Computed values

Ag2HgGeS2Te2 [C2] was studied in DFT-LDA, where its volume equals 26 Å^3/atom.
Within MACE-MPA-0 (machine-learned potential), PtAu [R-3m] is found to have a volume of 17 Å^3/atom.
RbInGeBr6 [P312] was studied in LAK (remark: doubtful: it relaxed to a cell whose proportions differ from the given one's by over 8%), where its volume equals 37 Å^3/atom.
Within hybrid DFT (HSE06), Ca4SrBa3Sb4 [Amm2] is found to have a volume of 37 Å^3/atom.
Within DFT (r2SCAN), SrNiAgSi2 [F222] is found to have a volume of 18 Å^3/atom.
PtPdAgMg [Pmmm] was studied in vdW-DF2, where its volume equals 18 Å^3/atom.
AuV [P2/m] was studied in DFT (r2SCAN), where its volume equals 15 Å^3/atom.
Within DFT-LDA, Ge2SnS2Se [P3m1] is found to have a volume of 21 Å^3/atom.
Mg3CdTe4 [R3m] was studied in BEEF-vdW, where its volume equals 35 Å^3/atom.
W3Mo3Al2 [Pmm2] was studied in r2SCAN+D3(BJ)+SOC, where its volume equals 15 Å^3/atom.
Within SCAN+rVV10, V2MgO2F8 [C2/m] is found to have a volume of 14 Å^3/atom.
Pd2SrBaGe6 [Amm2] was studied in DFT (r2SCAN), where its volume equals 21 Å^3/atom.